Computed values

With r2SCAN+rVV10, we obtain for a surface O atom (bonded to 2 H and Al; accepting an H bond from O, donating an H bond to S; 0.1 Å above the adsorbate-free surface's top heavy atom) beside reacted EtSH (split into C2H5S (on Al) and H (on O)) on hydroxylated α-Al2O3(1-102), with 4.1 terminal OH and 4.1 bridging OH per nm² (coverage 0.82 per nm²) (remark: other products may be lower) a d_min(O–H) of 0.96 angstrom, a longest O-H bond distance of 1.07 angstrom, a bond distance R(O–Al) of 1.89 angstrom, an acceptor···H separation in the H bond accepted from O–H of 2.18 angstrom and a H···acceptor distance of the hydrogen bond donated to S of 1.82 angstrom.